DFT results

Compound  Theory  Remark  Result
film of LaRh(010) on cubic boron nitride (100)  r2SCAN+rVV10  this method failed a lab check: work of separation  work of separation per unit area 2.97 J/m²
P4/mbm Hf3Si2(110) on Fd-3m LaMg2(110)  r2SCAN+rVV10  -  work of separation per unit area 2.91 J/m²; d_min (film–substrate) 2.52 angstrom; contact potential difference (CPD) 1.27 eV